First-principles data

Calculations on oxygen-site nitrogen (N$_\text{O}$) in wurtzite ZnO (charge +2, spin 1/2, about Cs symmetry, nucleus: Zn with 4 O at 1.97 to 1.99 Å, 5.01 Å from the atom with the most spin, mean of 2 alike) with PBEsol on HSE06 geometries (remark: this charge is never the stable one) yield a quadrupole coupling constant of ⁶⁷Zn of 3.21 MHz and a Voronoi atomic spin population ρ of 0.003 electrons.
Calculations on N on O's site in amorphous InGaZnO4 (at an O site originally bonded to Ga at 1.82 Å, Zn at 2.01 Å, In at 2.11 Å) with HISS (remark: a learned potential made the glass; not checked against measurements, and a related check on crystals missed; a single hole may be bound too weakly; one site in one model) yield a U_eff of -0.33 eV.
With DFT (r2SCAN), we obtain for a Ga atom (bonded to 4 O; 3.86 Å from the defect) at interstitial H (charge -1; as H on metal; nearest metals In at 1.8 Å, Zn at 2.0 Å, In at 2.8 Å, In at 2.9 Å and Ga at 2.9 Å) in amorphous In-Ga-Zn oxide (In:Ga:Zn = 2:1:1) (remark: such values missed their lab check; a learned potential made the glass; usually not the lowest form at this charge) a ⁷¹Ga NMR quadrupolar coupling parameter C_Q of 11.3 MHz and a quadrupolar asymmetry parameter η$_Q$ of 0.69.
With r2SCAN+rVV10, we obtain for the reaction SiMe2(nBu)(NMe2) → SiMe2(nBu)* + NMe2* (SiMe2(nBu)(NMe2) = butyl(dimethylamino)dimethylsilane) on amorphous HfO2 with 6.7 OH per nm² (1.19 nm² cell) (remark: one patch of a glass that a learned potential made) a length of the new Si-O bond in the product of 1.73 Å and a length of the new N-Hf bond in the product of 2.14 Å.
With B2GP-PLYP-D3(BJ)//ωB97X-D3(BJ), we obtain for gaseous Si(OH)3 (name: trihydroxosilicon) (remark: not checked against measurements) a vertical IE of 8.19 eV, an adiabatic ionization potential of 6.68 eV, an EA_v of 0.59 eV, an adiabatic electron affinity of 1.24 eV and a vertical photodetachment energy of the anion of 2.11 eV.
With r2SCAN + SOC, we obtain for LaPdIn2 (space group Cmcm) (r2SCAN structure, axes a < c < b) a ρ₀λ product along a (constant mean free path approximation) of 18.1 ×10⁻¹⁶ Ω m², a ρ₀λ product along b (constant mean free path approximation) of 17.6 ×10⁻¹⁶ Ω m², a (ρ₀λ)_c, constant mean free path of 18.9 ×10⁻¹⁶ Ω m² and a constant-mean-free-path ρλ (harmonic mean over the three principal axes) of 18.2 ×10⁻¹⁶ Ω m².
With HSE06-D3(BJ)//r2SCAN+rVV10 with a ωB97M-V cluster correction, we obtain for the etch step (*O)3SiF + MeOH(g) → (*O)2SiF(OCH3) + *OH (MeOH breaking the Si-O back bond) on OH-terminated SiO$_2$(101) (α-cristobalite, single silanols, 4.9 OH nm⁻²) (supercell cross-section 1.63 nm²) (remark: not checked against measurements) an energy change on adsorption of the intact reactant (negative if bound) of -0.71 eV and a product energy minus the sum of the isolated reactant energies of 0.48 eV.
Calculations on GaN (wurtzite), B content 16.7% of cation sites (zero external stress, random alloy modelled by one Ga$_{40}$B$_8$N$_{48}$ SQS, no domain walls) with hybrid DFT (HSE06) (remark: not checked against measurements; functionals disagree widely) yield a piezoelectric stress constant e33 of 0.17 C/m2.
Calculations on a vacancy of O next to a vacancy of O in Si2N2O (space group Cmc21) (charge -1, spin 1/2, about Cs symmetry, nucleus: N with 3 Si at 1.72 to 1.83 Å, 1.83 Å from the atom with the most spin, mean of 2 alike) with PBEsol on HSE06 geometries yield an a$_{iso}$(¹⁴N) of 16.4 MHz, a ¹⁴N anisotropic hyperfine constant b (A∥ = a + 2b) of 0.79 MHz, a ¹⁴N quadrupole coupling constant e²qQ/h of -2.21 MHz and a Voronoi atomic spin population ρ of 0.025 electrons.
With rev-vdW-DF2, we obtain for an ordered monolayer of the thiol C12H26S (R-SH → RS* + ½ H2, R = dodecyl) on clean ruthenium (0001) surface (coverage 3.97 molecules nm⁻², 1 per surface cell) (remark: this kind of calculation missed its lab check; such tilts were far too large) a cant angle of the chains from the surface normal of 46 °.
With one-shot HSE06 on r2SCAN+rVV10 orbitals and geometries, we obtain for an unsupported (110) nanosheet comprising 8 cationic layers of m-Hf$_{0.5}$Zr$_{0.5}$O$_2$ (P21/c) (Hf and Zr on alternating planes, each surface covered with 2 H$_2$O per 38 Å² cell) (remark: not checked against measurements; sensitive to the arrangement of H; the k-mesh can miss a band edge) a mean ionization potential (IP) of the top and bottom surfaces of 6.55 eV, an electron affinity averaged over both surfaces of 0.94 eV and a computed band gap (counting any surface states) of 5.6 eV.
With r2SCAN-D4//ωB97X-D3(BJ), we obtain for gaseous Zr(NMe2)⁻ (triplet, anion of: (dimethylamido)zirconium) (remark: the singlet is spin-contaminated, so the true gap is probably about twice this) a S–T gap E$_{singlet}$ − E$_{triplet}$ (without ZPVE) of 0.20 eV.
Calculations on the reaction HO$_2$(g) + e⁻ → O$_2$⁺(g) + H(g) + 2e⁻ (parent molecule: hydroperoxyl radical) with CCSD(T)//ωB97X-D3(BJ) (remark: not checked against measurements) yield a thermodynamic threshold (T = 0 K) of 14.08 eV.
With HSE06 on r2SCAN geometries, we obtain for an O atom (neighbours Ga at 1.83 Å (which has 4 O), Zn at 1.93 Å (3 O), In at 2.07 Å (5 O); 3.49 Å from the defect) at an O vacancy holding one H (charge 0; as H on metal; the missing O was bonded to 1 In, 1 Ga and 2 Zn; nearest metals Zn at 1.7 Å, Zn at 1.9 Å, Ga at 2.2 Å, In at 2.3 Å and Zn at 2.8 Å) in a-InGaZnO (In:Ga:Zn = 1:3:6) (remark: a learned potential made the glass; it may ionize in a larger cell; this form is never the stable one in HSE06) a s-orbital spin population in the atom's PAW sphere of 0.003 electrons and a p spin population ρ$_p$ inside the atom's PAW sphere of 0.029 electrons.
With optB88-vdW//rev-vdW-DF2, we obtain for the N(CH$_3$)$_2$* adlayer on Mo–Si-terminated tetragonal MoSi$_2$(110) (cell cross-section 1.25 nm^2) (remark: not checked against measurements; a forced packing, past saturation) a mean formation energy per adsorbate at 6.4 per nm², referenced to CH$_4$(g), NH$_3$(g) and H$_2$(g) of 1.88 eV.
With rev-vdW-DF2, we obtain for splitting of chemisorbed SiCl$_3$I into adsorbed SiCl$_3$ and an iodine adatom on Si-terminated TaSi$_2$(10$\bar{1}$2) (remark: this method missed its lab check) an activation energy from the adsorbed reactant of 0.23 eV and an E$_{TS}$ − E(gas-phase reactant) of -0.26 eV.